DFT results

Compound, Space group, Case, Functional, Remark, Result
Ag2Pd5Sb, I4/mmm, -, DFT (r2SCAN), -, ratio of the second-greatest to the greatest of the three principal plasma energies 0.87; share of sunlight that a flat surface absorbs 35 %; transmittance of daylight through a film 10 nm thick 24 %; plasmonic quality −ε1/ε2 at 633 nm 0.42; reflectance at 633 nm 63 %; contrast of the reflectance between polarisations at 633 nm 3 points
Mg3ZnSe4, P-43m, -, the Wannier-Mott model (on r2SCAN's masses and permittivity), by the Wannier-Mott model, theoretical binding energy of the exciton that the optical gap counts 0.09 eV
PtBiS, P213, -, DFT (r2SCAN), -, volume 21 Å³/atom
TlSc2P, R-3m, -, DFT (r2SCAN), -, free path beyond which half of the heat is carried at 300 K by the Boltzmann equation in r2SCAN 79.3 nm; share of the heat-carrying phonons' scattering that is by four-phonon collisions at 300 K by the Boltzmann equation in r2SCAN 15.9 %
RaCuPO4F, P212121, -, Boltzmann equation in r2SCAN+U, without scattering by spins, ratio of the lattice thermal conductivity in r2SCAN+U at 300 K in the best direction to that in the worst 1.25; lattice thermal conductivity in r2SCAN+U at 300 K in the worst direction 1.57 W/(m K); mean lattice thermal conductivity at 300 K by the Boltzmann equation in r2SCAN+U 1.77 W/(m K)
Rb3Se2S (11-20), P-62m, -, DFT (r2SCAN), -, surface energy 0.2 J/m2
PtLi2O2, Immm, temperature: 300, hybrid DFT (HSE06), -, lattice thermal conductivity in its best direction at 300 K by the Boltzmann equation in HSE06 27.02 W/(m K); mean lattice thermal conductivity with one isotope of each element at 300 K by the Boltzmann equation in HSE06 14.84 W/(m K); share of the heat-carrying phonons' scattering that is by four-phonon collisions at 300 K by the Boltzmann equation in HSE06 13.0 %; free path beyond which half of the heat is carried at 300 K by the Boltzmann equation in HSE06 28.5 nm; lattice thermal conductivity along a at 300 K by the Boltzmann equation in HSE06 27.02 W/(m K); lattice thermal conductivity along b at 300 K by the Boltzmann equation in HSE06 7.43 W/(m K)
Lu2InC, P63/mmc, -, "r2SCAN, from the Fermi surface", -, mean plasma frequency 3.70 eV
PbGa2O4, Ama2, (011) surface, r2SCAN+rVV10, may be polar, surface energy 1.2 J/m2
HoPrTe2, R3m, -, "Meep, on r2SCAN", -, wire-grid extinction ratio at 365 nm 15.7 dB; wire-grid transmittance at 365 nm 73 %
CaSn2Sb2, R-3m, start: r²SCAN, G0W0@r2SCAN, -, lifetime of electrons at 2 eV by G0W0 18.5 fs; inelastic mean free path of electrons at 2 eV by G0W0 8.6 nm; lifetime of holes at 2 eV by G0W0 23.2 fs; inelastic mean free path of holes at 2 eV by G0W0 11.4 nm; inelastic mean free path of electrons at 5 eV by G0W0 1.4 nm
BiAu3Sr2 (113), Fmmm, -, DFT (r2SCAN), -, work function 3.6 eV
Co6YP4, P-6m2, -, DFT (r2SCAN), -, "highest vibration at Γ, without the longitudinal shift 416 cm⁻¹; lowest optical vibration 106 cm⁻¹; frequency of Y in step with its own copies 187.8 cm⁻¹"
tetragonal InAgS2, -, -, r2SCANh, -, energy of formation -0.6 eV/atom
Dy3TlTe2, Immm, -, DFT (r2SCAN), -, bulk modulus 61 GPa
Ba3AlP3, Cmce, -, r2SCAN's bands fitted to HSE06's (with spin-orbit coupling), -, "band gap of the bands used, in HSE06 with spin-orbit coupling 1.34 eV"